First-principles data

Calculations on PtRuTi2 [P4/mmm, tetragonal] with r2SCAN yield a mean Bader charge (Ti) of 1.48 e, a mean Bader charge (Ru) of -1.33 e and a mean Bader charge (Pt) of -1.64 e.

With r2SCAN+rVV10, we obtain for CH3N5OZn [Pbcm, orthorhombic] a mean Bader charge (Zn) of 1.32 e, a mean Bader charge (C) of 1.65 e, a mean Bader charge (O) of -1.26 e, a mean Bader charge (N) of -0.66 e and a mean Bader charge (H) of 0.53 e.

Calculations on Al12Ga3Zn [P4/mmm, tetragonal] with r2SCAN yield a mean Bader charge (Zn) of -0.61 e, a mean Bader charge (Ga) of -0.89 e and a mean Bader charge (Al) of 0.27 e.

With r2SCAN+rVV10, we obtain for BiRbCl14 [P1, triclinic] a mean Bader charge (Rb) of 0.90 e, a mean Bader charge (Bi) of 1.71 e and a mean Bader charge (Cl) of -0.19 e.

With r2SCAN, we obtain for Pt6CoNb [C2/m, monoclinic] a mean Bader charge (Nb) of 1.73 e, a mean Bader charge (Co) of 0.74 e and a mean Bader charge (Pt) of -0.41 e.

Calculations on Mo4CuGd2KO16 [C2/c, monoclinic] with r2SCAN yield a mean Bader charge (K) of 0.90 e, a mean Bader charge (Gd) of 2.27 e, a mean Bader charge (Cu) of 0.98 e, a mean Bader charge (Mo) of 2.73 e and a mean Bader charge (O) of -1.08 e.

Calculations on Ga2Rh4Ca3 [C2/m, monoclinic] with r2SCAN yield a mean Bader charge (Ca) of 1.36 e, a mean Bader charge (Rh) of -1.07 e and a mean Bader charge (Ga) of 0.10 e.

With r2SCAN+rVV10, we obtain for VSbS4 [C2/m, monoclinic] a mean Bader charge (V) of 1.59 e, a mean Bader charge (Sb) of 1.64 e and a mean Bader charge (S) of -0.81 e.

Calculations on Mo4Ta5 [P-3m1, trigonal] with r2SCAN yield a mean Bader charge (Ta) of 0.45 e and a mean Bader charge (Mo) of -0.57 e.

With r2SCAN+U, we obtain for V12Sr16O39 [P1, triclinic] a mean Bader charge (Sr) of 1.61 e, a mean Bader charge (V) of 2.14 e and a mean Bader charge (O) of -1.32 e.

Calculations on Ga3ZnPt12 [P4/mmm, tetragonal] with r2SCAN yield a mean Bader charge (Pt) of -0.32 e, a mean Bader charge (Zn) of 0.81 e and a mean Bader charge (Ga) of 1.00 e.

With r2SCAN+rVV10, we obtain for SnSiTe3 [C2/m] a mean Bader charge (Sn) of 0.65 e, a mean Bader charge (Si) of 0.73 e and a mean Bader charge (Te) of -0.46 e.

Calculations on Al2CoV [P4/mmm, tetragonal] with r2SCAN yield a mean Bader charge (V) of 0.10 e, a mean Bader charge (Co) of -2.47 e and a mean Bader charge (Al) of 1.19 e.

With r2SCAN, we obtain for Zn4Ti3 [R-3, rhombohedral] a mean Bader charge (Ti) of 1.09 e and a mean Bader charge (Zn) of -0.82 e.

Calculations on La8P4Se3 [C2/m, monoclinic] with r2SCAN+rVV10 yield a mean Bader charge (La) of 1.51 e, a mean Bader charge (P) of -1.85 e and a mean Bader charge (Se) of -1.47 e.

With r2SCAN, we obtain for AlCo5Sc2B2 [P4/mbm, tetragonal] a mean Bader charge (Sc) of 1.54 e, a mean Bader charge (Co) of -0.72 e, a mean Bader charge (Al) of 1.65 e and a mean Bader charge (B) of -0.55 e.

Calculations on MnNi3Al2 [P-3m1] with r2SCAN yield a mean Bader charge (Mn) of 0.58 e, a mean Bader charge (Ni) of -1.40 e and a mean Bader charge (Al) of 1.81 e.

Calculations on CsRbCd2F6 [P4/mmm] with r2SCAN yield a mean Bader charge (Cs) of 0.92 e, a mean Bader charge (Rb) of 0.91 e, a mean Bader charge (Cd) of 1.49 e and a mean Bader charge (F) of -0.80 e.

With r2SCAN, we obtain for Hf3C2N [P-3m1, trigonal] a mean Bader charge (Hf) of 2.09 e, a mean Bader charge (C) of -2.17 e and a mean Bader charge (N) of -1.92 e.

With r2SCAN, we obtain for CuBaP2 [P2/m, monoclinic] a mean Bader charge (Ba) of 1.36 e, a mean Bader charge (Cu) of 0.08 e and a mean Bader charge (P) of -0.72 e.

With r2SCAN, we obtain for Al5Cu2Sr [Immm, orthorhombic] a mean Bader charge (Sr) of 1.33 e, a mean Bader charge (Cu) of -2.79 e and a mean Bader charge (Al) of 0.85 e.

Calculations on RbCe2P3O12 [R-3c, rhombohedral] with r2SCAN yield a mean Bader charge (Rb) of 0.91 e, a mean Bader charge (Ce) of 2.57 e, a mean Bader charge (P) of 3.89 e and a mean Bader charge (O) of -1.48 e.

With r2SCAN, we obtain for Pd4TiZrHfAs4 [Pm, monoclinic] a mean Bader charge (Hf) of 1.80 e, a mean Bader charge (Zr) of 1.68 e, a mean Bader charge (Ti) of 1.45 e, a mean Bader charge (Pd) of -0.45 e and a mean Bader charge (As) of -0.78 e.

Calculations on Tm(HCO2)3 [R3m, rhombohedral] with r2SCAN yield a mean Bader charge (Tm) of 2.34 e, a mean Bader charge (H) of 0.14 e, a mean Bader charge (C) of 1.67 e and a mean Bader charge (O) of -1.29 e.

With r2SCAN+rVV10, we obtain for C10H14O5 [Cc, monoclinic] a mean Bader charge (C) of 0.52 e, a mean Bader charge (H) of 0.06 e and a mean Bader charge (O) of -1.19 e.

Calculations on PtB [R-3m, rhombohedral] with r2SCAN yield a mean Bader charge (Pt) of -0.51 e and a mean Bader charge (B) of 0.51 e.

Calculations on RhNa3F6 [P2_1/c, monoclinic] with r2SCAN yield a mean Bader charge (Na) of 0.91 e, a mean Bader charge (Rh) of 1.65 e and a mean Bader charge (F) of -0.73 e.

With r2SCAN, we obtain for Y4TiIr5 [P4/mmm] a mean Bader charge (Y) of 1.67 e, a mean Bader charge (Ti) of 1.61 e and a mean Bader charge (Ir) of -1.66 e.

With r2SCAN, we obtain for ZnVTi4 [C2/m, monoclinic] a mean Bader charge (Ti) of 0.48 e, a mean Bader charge (V) of -0.65 e and a mean Bader charge (Zn) of -1.26 e.

With r2SCAN, we obtain for TlMn3S5 [P-1] a mean Bader charge (Tl) of 0.66 e, a mean Bader charge (Mn) of 1.32 e and a mean Bader charge (S) of -0.93 e.

Calculations on FrZnF3 [Pm-3m] with r2SCAN yield a mean Bader charge (Fr) of 0.94 e, a mean Bader charge (Zn) of 1.51 e and a mean Bader charge (F) of -0.82 e.

With r2SCAN, we obtain for ordered Hf0.8Ti0.2N [I4/m, tetragonal] a mean Bader charge (Hf) of 2.08 e, a mean Bader charge (Ti) of 1.63 e and a mean Bader charge (N) of -1.99 e.